Computed values

| crystal | system | method | remark | result |
|---|---|---|---|---|
| amorphous Ga-Zn-O with Ga:Zn = 1:5 | O atom (bonded to 1 Ga and 3 Zn; 3.76 Å from the defect) at interstitial H (charge -1; as a hydroxyl; nearest metals Zn at 2.4 Å, Zn at 2.4 Å, Zn at 2.5 Å, Ga at 2.6 Å and Zn at 2.8 Å) | LAK on r2SCAN geometries | such values missed their lab check; a learned potential made the glass; metals trap two of the electrons, and in HSE06 such forms are almost never as stable as charge +1; the sign means little, as η is near 1 | quadrupole coupling C_Q of ¹⁷O -2.87 MHz |
| amorphous In-Zn-O with In:Zn = 5:1 | O atom (bonded to 3 In; 3.25 Å from the defect) at an O vacancy with one H 3.7 Å away (charge -1; as H on metal; the missing O was bonded to 3 In; the metals nearest to the vacant site are In at 1.9 Å, In at 2.0 Å, In at 2.4 Å, In at 2.7 Å and Zn at 4.0 Å) | r2SCAN meta-GGA | such values missed their lab check; a learned potential made the glass; the structure isn't a minimum in HSE06; it may ionize in a larger cell; metals trap two of the electrons, and in HSE06 such forms are almost never as stable as charge +1 | quadrupole coupling C_Q of ¹⁷O 5.04 MHz; field-gradient asymmetry η 0.55 |
| amorphous In-Ga-O with In:Ga = 1:5 | O atom (bonded to 3 Ga; 2.72 Å from the defect) at an O vacancy holding one H (charge -1; as H on metal; the missing O was bonded to 3 Ga; nearest metals Ga at 1.7 Å, Ga at 1.8 Å, Ga at 2.2 Å, In at 3.2 Å and Ga at 3.4 Å) | HSE06 on r2SCAN geometries | such values missed their lab check; a learned potential made the glass; metals trap two of the electrons, and in HSE06 such forms are almost never as stable as charge +1 | quadrupole coupling C_Q of ¹⁷O 6.34 MHz |
| amorphous multicomponent oxide with In, Ga and Zn cations in a mole ratio of 2:1:3 | O atom (bonded to 2 In and 1 Zn; 3.36 Å from the defect) at an O vacancy (charge +2; the missing O was bonded to 2 In and 1 Zn; nearest metals Zn at 2.3 Å, In at 2.3 Å, In at 2.8 Å, In at 3.1 Å and In at 3.2 Å) | HSE06 on r2SCAN geometries | such values missed their lab check; a learned potential made the glass | quadrupole coupling C_Q of ¹⁷O 5.97 MHz |
| InGaZnO4 quenched into the amorphous state at 3 K ps⁻¹ | O atom (bonded to 2 In, 1 Ga and 1 Zn; to 2 In and 1 Ga without the defect; 3.23 Å from the defect) at an O vacancy (charge +2; the missing O was bonded to 2 In and 1 Ga; nearest metals In at 2.0 Å, Ga at 2.1 Å, Ga at 2.5 Å, In at 2.7 Å and Ga at 3.3 Å) | r2SCAN meta-GGA | such values missed their lab check; a learned potential made the glass | quadrupole coupling C_Q of ¹⁷O -2.48 MHz; field-gradient asymmetry η 0.61 |
| amorphous multicomponent oxide with In, Ga and Zn cations in a mole ratio of 3:2:1 | O atom (bonded to 2 In and 2 Ga; 3.61 Å from the defect) at an O vacancy holding one H (charge -1; as H on metal; the missing O was bonded to 1 In, 1 Ga and 1 Zn; nearest metals In at 1.7 Å, Ga at 1.8 Å, Ga at 2.7 Å, Ga at 3.1 Å and In at 3.7 Å) | r2SCAN meta-GGA | such values missed their lab check; a learned potential made the glass; metals trap two of the electrons, and in HSE06 such forms are almost never as stable as charge +1; includes a lasting rearrangement of the glass; the sign means little, as η is near 1 | quadrupole coupling C_Q of ¹⁷O 2.36 MHz; field-gradient asymmetry η 0.94 |
| amorphous multicomponent oxide with In, Ga and Zn cations in a mole ratio of 2:3:1 | O atom (bonded to 3 Ga; 2.92 Å from the defect) at interstitial H (charge +1; as a hydroxyl; nearest metals Ga at 2.3 Å, Ga at 2.5 Å, Ga at 2.5 Å, Ga at 2.9 Å and Zn at 3.0 Å) | HSE06 on r2SCAN geometries | such values missed their lab check; a learned potential made the glass; includes a lasting rearrangement of the glass | quadrupole coupling C_Q of ¹⁷O 6.12 MHz |
| amorphous In-Ga-Zn oxide (In:Ga:Zn = 1:2:1) | O atom (bonded to 1 In and 2 Ga; 3.78 Å from the defect) at interstitial H (charge -1; as a hydroxyl; nearest metals Ga at 2.5 Å, In at 2.7 Å, In at 3.0 Å, Ga at 3.1 Å and Zn at 3.1 Å) | HSE06 on r2SCAN geometries | such values missed their lab check; a learned potential made the glass; it may ionize in a larger cell; metals trap two of the electrons, and in HSE06 such forms are almost never as stable as charge +1 | quadrupole coupling C_Q of ¹⁷O 5.58 MHz |
| In2O3 in the amorphous state | O atom (bonded to 4 In; 3.12 Å from the defect) at an O vacancy holding two H (charge +2; as one H on metal and a hydroxyl; the missing O was bonded to 4 In; nearest metals In at 2.0 Å, In at 2.3 Å, In at 2.4 Å, In at 2.9 Å and In at 4.0 Å) | r2SCAN meta-GGA | such values missed their lab check; a learned potential made the glass | quadrupole coupling C_Q of ¹⁷O 3.35 MHz; field-gradient asymmetry η 0.37 |
| amorphous Ga-Zn oxide (Ga:Zn = 1:2) | O atom (bonded to 2 Ga and 1 Zn at 1.82 to 1.90 Å), defect-free, quenched sample 3 | r2SCAN meta-GGA | such values missed their lab check; a learned potential made the glass | quadrupole coupling C_Q of ¹⁷O 4.54 MHz; field-gradient asymmetry η 0.29 |
| amorphous multicomponent oxide with In, Ga and Zn cations in a mole ratio of 1:4:1 | O atom (bonded to 3 Ga at 1.84 to 2.04 Å), defect-free quenched configuration #3 | HSE06 on r2SCAN geometries | such values missed their lab check; a learned potential made the glass | quadrupole coupling C_Q of ¹⁷O 4.66 MHz |
| Ga2O3 in the amorphous state | O atom (bonded to 3 Ga; 1.94 Å from the defect) at interstitial H (charge +1; as a hydroxyl; nearest metals Ga at 2.5 Å, Ga at 2.5 Å, Ga at 2.8 Å, Ga at 2.9 Å and Ga at 3.2 Å) | HSE06 on r2SCAN geometries | such values missed their lab check; a learned potential made the glass; includes a lasting rearrangement of the glass | quadrupole coupling C_Q of ¹⁷O 4.71 MHz |
| amorphous multicomponent oxide with In, Ga and Zn cations in a mole ratio of 2:1:2 | O atom (bonded to 2 In and 2 Zn; 3.61 Å from the defect) at an O vacancy holding two H (charge +2; as one H on metal and a hydroxyl; the missing O was bonded to 1 In, 1 Ga and 1 Zn; nearest metals Ga at 1.7 Å, In at 2.3 Å, Zn at 2.4 Å, In at 3.3 Å and Zn at 3.4 Å) | LAK on r2SCAN geometries | such values missed their lab check; a learned potential made the glass | quadrupole coupling C_Q of ¹⁷O -1.63 MHz |
| amorphous multicomponent oxide with In, Ga and Zn cations in a mole ratio of 1:1:2 | O atom (bonded to 2 In and 1 Ga at 1.88 to 2.10 Å), defect-free quenched configuration #8 | HSE06 on r2SCAN geometries | such values missed their lab check; a learned potential made the glass | quadrupole coupling C_Q of ¹⁷O 4.14 MHz |
| amorphous In-Ga-O with In:Ga = 1:2 | O atom (bonded to 1 In and 3 Ga; 3.38 Å from the defect) at an O vacancy (charge 0; the missing O was bonded to 3 In and 1 Ga; nearest metals In at 1.7 Å, Ga at 2.1 Å, In at 2.3 Å, In at 2.4 Å and Ga at 3.0 Å) | LAK on r2SCAN geometries | such values missed their lab check; a learned potential made the glass | quadrupole coupling C_Q of ¹⁷O 1.81 MHz |
| amorphous In-Ga-Zn oxide (In:Ga:Zn = 1:3:6) | O atom (bonded to 1 In, 1 Ga and 1 Zn; 2.88 Å from the defect) at an O vacancy holding two H (charge 0; as two H on metals; the missing O was bonded to 2 Ga and 1 Zn; nearest metals Ga at 1.8 Å, Ga at 1.9 Å, Zn at 2.5 Å, Ga at 2.6 Å and Zn at 3.2 Å) | HSE06 on r2SCAN geometries | such values missed their lab check; a learned potential made the glass | quadrupole coupling C_Q of ¹⁷O 4.91 MHz |